Calculations on the Cr-Rh-Ga compound CrRh$_{6}$Ga$_{5}$ (space group Cmmm, #65) with r2SCAN yield a shortest Rh–Ga bond length of 2.57 Å and a shortest Cr–Rh bond length of 2.63 Å.

Calculations on Ba2Pd5In4 (space group Fmmm) with r2SCAN yield a shortest Pd–In bond length of 2.69 Å and a shortest Ba–In bond length of 3.50 Å.

Calculations on K$_{3}$CaZn$_{2}$F$_{9}$ (potassium calcium zinc fluoride) (space group P$\bar{3}$m1, #164) with r2SCAN yield a shortest Zn–F bond length of 2.00 Å, a shortest Ca–F bond length of 2.20 Å and a shortest K–F bond length of 2.87 Å.

With r2SCAN, we obtain for TlBa$_{4}$SbO$_{8}$ (space group Cmmm, #65) a shortest Sb–O bond length of 1.98 Å, a shortest Tl–O bond length of 2.14 Å and a shortest Ba–O bond length of 2.55 Å.

Calculations on Ba$_{4}$PNI$_{2}$ (space group P2/m, #10) with r2SCAN+rVV10 yield a shortest Ba–N bond length of 2.80 Å, a shortest Ba–P bond length of 3.11 Å and a shortest Ba–I bond length of 3.57 Å.

With r2SCAN, we obtain for the Ti-Al compound Ti$_{3}$Al$_{5}$ (space group Cmmm, #65) a shortest Ti–Al bond length of 2.74 Å and an Al–Al nearest-neighbor distance of 2.78 Å.

Calculations on the Fe-Co-Ir compound Fe$_{2}$Co$_{3}$Ir$_{2}$ (space group C2/m, #12) with r2SCAN yield a shortest Fe–Co bond length of 2.46 Å and a shortest Co–Ir bond length of 2.59 Å.

Calculations on the V-Cu compound V$_{3}$Cu$_{2}$ (space group I4/mmm, #139) with r2SCAN yield a Cu–Cu nearest-neighbor distance of 2.49 Å and a V–V nearest-neighbor distance of 2.56 Å.

With r2SCAN+U+rVV10, we obtain for Pb$_{2}$MnCl$_{6}$ (lead manganese chloride) (space group P4$_{2}$/mnm, #136) a shortest Mn–Cl bond length of 2.54 Å and a shortest Pb–Cl bond length of 2.87 Å.

Calculations on MgCrV(PO4)2F2 (space group P-1) with r2SCAN+U yield a shortest P–O bond length of 1.51 Å, a shortest Cr–F bond length of 1.96 Å, a shortest V–O bond length of 1.96 Å and a shortest Mg–O bond length of 2.02 Å.

With r2SCAN+rVV10, we obtain for C$_{20}$H$_{6}$F$_{12}$O$_{12}$S$_{4}$ (space group P$\bar{1}$, #2) a shortest C–H bond length of 1.08 Å, a shortest C–F bond length of 1.32 Å, a C–C nearest-neighbor distance of 1.36 Å, a shortest C–O bond length of 1.39 Å and a shortest O–S bond length of 1.42 Å.

With r2SCAN, we obtain for MgIr$_{2}$Si (magnesium iridium silicide) (space group P4/mmm, #123) a shortest Ir–Si bond length of 2.49 Å and a shortest Mg–Ir bond length of 2.80 Å.

With r2SCAN, we obtain for NdPdSn (space group P-62m) a shortest Pd–Sn bond length of 2.81 Å and a shortest Nd–Pd bond length of 3.09 Å.

Calculations on the Sc-Ni-Al compound Sc$_{2}$Ni$_{3}$Al$_{5}$ (space group Cmc2$_{1}$, #36) with r2SCAN yield a shortest Ni–Al bond length of 2.37 Å and a shortest Sc–Ni bond length of 2.61 Å.

With r2SCAN+U, we obtain for LiCo$_{5}$F$_{12}$ (lithium cobalt fluoride) (space group Cmmm, #65) a shortest Co–F bond length of 1.93 Å and a shortest Li–F bond length of 2.04 Å.

With r2SCAN, we obtain for ScVB$_{3}$ (scandium vanadium boride) (space group Cmcm, #63) a B–B nearest-neighbor distance of 1.77 Å, a shortest V–B bond length of 2.29 Å and a shortest Sc–B bond length of 2.43 Å.

Calculations on the Ni-Rh-Cu compound Ni$_{4}$Rh$_{4}$Cu (space group I4/mmm, #139) with r2SCAN yield a Ni–Ni nearest-neighbor distance of 2.50 Å, a Rh–Rh nearest-neighbor distance of 2.56 Å and a shortest Rh–Cu bond length of 2.60 Å.

Calculations on Ti$_{4}$AuC$_{2}$P (space group P$\bar{6}$m2, #187) with r2SCAN yield a shortest Ti–C bond length of 2.13 Å, a shortest Ti–P bond length of 2.50 Å and a shortest Ti–Au bond length of 2.84 Å.

With r2SCAN+rVV10, we obtain for KCuRhBr$_{6}$ (potassium copper rhodium bromide) (space group C2, #5) a shortest Cu–Br bond length of 2.43 Å, a shortest Rh–Br bond length of 2.47 Å and a shortest K–Br bond length of 3.21 Å.

With r2SCAN, we obtain for the V-Pd-Pt compound V$_{2}$Pd$_{6}$Pt (space group C2/m, #12) a Pd–Pd nearest-neighbor distance of 2.65 Å, a shortest V–Pd bond length of 2.68 Å and a shortest V–Pt bond length of 2.71 Å.

With r2SCAN, we obtain for Ba$_{2}$Ag$_{12}$Sb$_{7}$ (barium silver antimonide) (space group P$\bar{3}$, #147) a shortest Ag–Sb bond length of 2.82 Å and a shortest Ba–Sb bond length of 3.51 Å.

With r2SCAN, we obtain for the Sc-Mn-Pt compound ScMn$_{2}$Pt$_{9}$ (space group P4/mmm, #123) a shortest Mn–Pt bond length of 2.76 Å, a Pt–Pt nearest-neighbor distance of 2.76 Å and a shortest Sc–Pt bond length of 2.78 Å.

With r2SCAN, we obtain for body-centered cubic Au an Au–Au nearest-neighbor distance of 2.84 Å.

With r2SCAN, we obtain for Co5Ru (space group Amm2) a Co–Co nearest-neighbor distance of 2.41 Å and a shortest Co–Ru bond length of 2.52 Å.

With r2SCAN, we obtain for Sm$_{2}$MgGe$_{2}$ (samarium magnesium germanide) (space group P4/mbm, #127) a Ge–Ge nearest-neighbor distance of 2.52 Å, a shortest Mg–Ge bond length of 2.94 Å and a shortest Sm–Ge bond length of 3.01 Å.

Calculations on the Ti-Nb-V compound Ti$_{5}$Nb$_{5}$V$_{2}$ (space group C2/m, #12) with r2SCAN yield a shortest Ti–V bond length of 2.76 Å, a Nb–Nb nearest-neighbor distance of 2.77 Å and a shortest Ti–Nb bond length of 2.80 Å.

Calculations on YSc2Hf3N6 (space group C2/m) with r2SCAN yield a shortest Hf–N bond length of 2.20 Å, a shortest Sc–N bond length of 2.30 Å and a shortest Y–N bond length of 2.36 Å.

Calculations on Rb$_{3}$K$_{3}$CdBr$_{8}$ (rubidium potassium cadmium bromide) (space group R$\bar{3}$m, #166) with r2SCAN+rVV10 yield a shortest Cd–Br bond length of 2.82 Å, a shortest K–Br bond length of 3.25 Å and a shortest Rb–Br bond length of 3.37 Å.

With r2SCAN, we obtain for Na$_{3}$TiF$_{8}$ (sodium titanium fluoride) (space group Cmcm, #63) a shortest Ti–F bond length of 1.85 Å, a F–F nearest-neighbor distance of 1.98 Å and a shortest Na–F bond length of 2.16 Å.

Calculations on Al(NO3)3·6H2O (space group C2/c) with r2SCAN+rVV10 yield a shortest H–O bond length of 0.98 Å, a shortest N–O bond length of 1.24 Å and a shortest Al–O bond length of 1.87 Å.

With r2SCAN, we obtain for Rb2(PF6)F2 (space group C2/m) a shortest P–F bond length of 1.61 Å, a F–F nearest-neighbor distance of 1.98 Å and a shortest Rb–F bond length of 2.68 Å.

With r2SCAN, we obtain for KGaS$_{2}$ (potassium gallium sulfide) (space group C2/c, #15) a shortest Ga–S bond length of 2.27 Å and a shortest K–S bond length of 3.19 Å.